Q: What does DFT-r2SCAN give for GaHg2AgF8 (No. 12)?
A: The formation energy is -1.94 eV/atom.

Q: What does r2SCAN+rVV10 give for Ba2SbTe5 (No. 107)?
A: The formation energy is -1.01 eV/atom.

Q: What does r2SCAN+rVV10 give for Cs2Ho2HfTe6 (C2/m)?
A: The formation energy is -1.46 eV/atom.

Task: estimate the DFT-r2SCAN result for LaPdCrO6 (P-31c).
Answer: formation energy -1.94 eV/atom

Task: estimate the DFT-r2SCAN result for Ta5W4Fe (P4/mmm).
Answer: formation energy -0.08 eV/atom

Q: What does DFT-r2SCAN give for Ga3Ir4NbY2 (No. 115)?
A: The formation energy is -0.78 eV/atom.

Task: estimate the DFT-r2SCAN result for Au3Pd4Zr2 (No. 12).
Answer: formation energy -0.67 eV/atom

Q: What does DFT-r2SCAN give for MnCs3H6 (No. 225)?
A: The formation energy is -0.19 eV/atom.

Task: estimate the r2SCAN+U result for CuFeCm2O6 (No. 14).
Answer: formation energy -2.47 eV/atom

Task: estimate the DFT-r2SCAN result for MnRuRh6 (P4/mmm).
Answer: formation energy -0.11 eV/atom

Q: What does r2SCAN+U give for NaFe2Mo3O12 (P-1)?
A: The formation energy is -1.91 eV/atom.

Q: What does r2SCAN+U give for synchysite-(Ce) (CaCeC2O6F)?
A: The formation energy is -2.78 eV/atom.

Q: What does r2SCAN+rVV10 give for BeTlKI4 (No. 11)?
A: The formation energy is -0.98 eV/atom.

Q: What does DFT-r2SCAN give for Sr2Rh3IrSb4 (P-4m2)?
A: The formation energy is -0.73 eV/atom.

Q: What does DFT-r2SCAN give for CsScH2As2O8 (P21/c)?
A: The formation energy is -1.92 eV/atom.

Task: estimate the DFT-r2SCAN result for YPt4Cu (F-43m).
Answer: formation energy -0.69 eV/atom

Task: estimate the DFT-r2SCAN result for CdCs2F4 (No. 139).
Answer: formation energy -2.78 eV/atom

Task: estimate the r2SCAN+rVV10 result for BiRaLiSe3 (No. 11).
Answer: formation energy -1.31 eV/atom

Q: What does DFT-r2SCAN give for PtPd3B2 (No. 6)?
A: The formation energy is -0.30 eV/atom.

Q: What does DFT-r2SCAN give for Pt2YO6 (No. 162)?
A: The formation energy is -1.49 eV/atom.

Q: What does r2SCAN+rVV10 give for Pu2InCs3Br9 (No. 12)?
A: The formation energy is -1.80 eV/atom.

Q: What does r2SCAN+rVV10 give for Ba3AsBr2 (No. 71)?
A: The formation energy is -1.91 eV/atom.

Task: estimate the DFT-r2SCAN result for Ag2PtPd9 (No. 123).
Answer: formation energy -0.02 eV/atom

Task: estimate the DFT-r2SCAN result for Pr5Ni19 (R-3m).
Answer: formation energy -0.23 eV/atom